Calculated properties

| Compound | System | Functional | Remark | Mean optical permittivity |
|---|---|---|---|---|
| polar Pca2₁ phase of Hf0.5Zr0.5O2 with 12.5 cat.% Lu and 12.5 cat.% Nb | stress-free, one quasi-random Hf12Zr12Lu4Nb4O64 cell | GGA-PBEsol | not checked against measurements | 5.48 |
| tetragonal P42/nmc ZrO2 with Sn substituting 37.5% of the cations | stress-free, one quasi-random Zr20Sn12O64 cell | GGA-PBEsol | not checked against measurements | 5.30 |
| P42/nmc tetragonal HfO2, Eu on 6.25% of cation sites, compensating O vacancies on 1.56% of O sites | stress-free, one quasi-random Hf30Eu2O63 cell | LDA | not checked against measurements; the tetragonal cell is distorted, and is tetragonal only on average; the cell is held, and may deform if free | 5.15 |
| polar orthorhombic HfO2 (space group 29) with a cation-site C fraction of 3.12% | stress-free, one quasi-random Hf31CO64 cell | LDA | not checked against measurements | 5.08 |
| tetragonal (P42/nmc) Hf0.5Zr0.5O2 with Sn on 12.5% of the cation sites | stress-free, one quasi-random Hf14Zr14Sn4O64 cell | r²SCAN | not checked against measurements; the tetragonal cell is distorted, and is tetragonal only on average | 4.80 |
| tetragonal polymorph of HfO2 (P42/nmc) with 6.25% of its cation sites taken by Al and 6.25% by Ta | stress-free, one quasi-random Hf28Al2Ta2O64 cell | r²SCAN | not checked against measurements; the tetragonal cell is distorted, and is tetragonal only on average | 4.60 |
| HfO2 in the P21/c phase with Ce/(total cations) = 12.5% and the dopants filling adjacent cation sheets one at a time perpendicular to the polar cell's a axis | stress-free, Hf28Ce4O64 cell | GGA-PBEsol | not checked against measurements | 5.28 |
| P42/nmc tetragonal Hf0.5Zr0.5O2, Sc on 6.25% of cation sites, compensating O vacancies on 1.56% of O sites | clamped to the polar phase's (001) plane at -2% biaxial strain, in its own lowest orientation, one quasi-random Hf15Zr15Sc2O63 cell | r2SCAN+rVV10 | not checked against measurements | 4.93 |
| P21/c monoclinic phase of ZrO2 with Cd dopants at 3.12% of cation sites and charge-neutralizing O vacancies at 1.56% of sites | stress-free, one quasi-random Zr31CdO63 cell | r2SCAN+rVV10 | not checked against measurements | 4.85 |
| P21/c ZrO2 co-doped with 3.12% La and 3.12% Ga on the cation sublattice, charge-compensated by vacancies on 1.56% of O sites | stress-free, one quasi-random Zr30LaGaO63 cell | HSE | not checked against measurements | 4.48 |
| P21/c monoclinic phase of ZrO2 with Dy dopants at 6.25% of cation sites and charge-neutralizing O vacancies at 1.56% of sites | stress-free, one quasi-random Zr30Dy2O63 cell | HSE | not checked against measurements | 4.44 |
| monoclinic ZrO2 (P21/c) alloyed with Al and W at 12.5% and 6.25% of the metal sites, respectively | stress-free, one quasi-random Zr26Al4W2O64 cell | r²SCAN | not checked against measurements | 4.77 |